First-principles data

Calculations on SrMnSi2O6 in C2/c (at 300 K) with r2SCAN+U yield a frequency below which heat is carried in 100 nm grains (50%) of 100 cm-1 and a frequency below which heat is carried in 100 nm grains (90%) of 454 cm-1.
Calculations on MgW4O12 in P1 with DFT-HSE06 yield an electronic permittivity of 10.5, a refractive index of 3.24, a birefringence of 0.574, a reflectance below the gap of 0.279 and an electronic polarisability of 37.6 Å³ per formula unit.
Calculations on KMgIrCl6 in P-31c (at 300 K) with r2SCAN+rVV10 yield a median free path (heat carriers) of 13 nm, a median speed (heat carriers) of 1.9 km/s and a median lifetime (heat carriers) of 6.3 ps.
Calculations on KNaLaTaO5 in P4/nmm with DFT-r2SCAN yield a formation energy of -3.0 eV/atom.
With DFT-r2SCAN, we obtain for Ta5B6 in Cmmm a mean linear thermal expansion at 300 K of 5.1 ppm/K, a mean linear thermal expansion from 300 to 1000 K of 6.3 ppm/K, a fully quasi harmonic thermal expansion at 300 K of 5.2 ppm/K, a mean Gruneisen parameter at 300 K of 1.62, a thermal pressure at 300 K of 4.6 MPa/K and a zero point swelling of 0.58 % of volume.
With DFT-r2SCAN, we obtain for Li3GdP2 in P-3m1 (at 600 K) a cubic forces at classical thermal displacements percent of harmonic of 26, a four phonon percent of heat carrying phonons scattering of 14 and a tunnelling percent of conductivity of 18.
With r2SCAN with spin–orbit coupling, we obtain for Ag2Ga2TeS3 in C2 a undoped conductivity over relaxation time (best conducting, 900 K) of 0.0028 ×10¹⁸ per Ω m s, a undoped conductivity over relaxation time (second, 900 K) of 0.0025 ×10¹⁸ per Ω m s and a undoped conductivity over relaxation time (third, 900 K) of 0.0024 ×10¹⁸ per Ω m s.
Calculations on LaBS3 in Pna2_1 with DFT-r2SCAN yield a highest polar longitudinal frequency of 886 cm-1.
Calculations on Na2Ta4O11 in R-3c (at 300 K) with DFT-r2SCAN yield a lattice thermal conductivity of 1.8 W/(m K), an isotopically pure lattice thermal conductivity of 1.8 W/(m K), a lattice thermal conductivity in 100 nm grains of 1.6 W/(m K), a lattice thermal diffusivity of 0.67 mm²/s, an isochoric heat capacity of 2.64 MJ/(m³ K) and a heat capacity weighted anharmonic linewidth percent of frequency of 6.1.
Calculations on Y2Cl3 in C2/m (at 600 K) with r2SCAN+rVV10 yield a median speed (heat carriers along the best direction) of 1.9 km/s and a median lifetime (heat carriers along the best direction) of 4.2 ps.
Calculations on Ba2P7Br in P21/m with r2SCAN with spin–orbit coupling yield a undoped Seebeck coefficient with scattering by density of states (900 K) of 31 μV/K.
Calculations on NaH3Se2O6 in P21/c with DFT-HSE06 yield an electronic permittivity of 2.69, a refractive index of 1.64, a birefringence of 0.068, a reflectance below the gap of 0.059 and an electronic polarisability of 12.3 Å³ per formula unit.